When WMoO6 in P4mm is calculated with DFT-PBE (remark: doubtful), the shortest bond length from W to its first coordination sphere is 1.761 Å.